DFT results

Within DFT-r2SCAN, brittle cleavage along a (0001) sheet of Co solutes occupying Ru lattice sites in Ru (space group No. 194) (Co areal density 5.26 nm⁻², i.e. 1 per 3 in-plane primitive cells, uncharged cell, interlayer spacing 2.13 Å at the cut) is found to have a traction (at a rigid opening of 0.25 Å) of 30.6 GPa, a traction (at a rigid opening of 0.45 Å) of 36.5 GPa, a traction (at a rigid opening of 0.55 Å) of 37.1 GPa, a traction (at a rigid opening of 0.65 Å) of 36.6 GPa, a traction (at a rigid opening of 0.9 Å) of 32.4 GPa and a traction (at a rigid opening of 1.4 Å) of 20.1 GPa.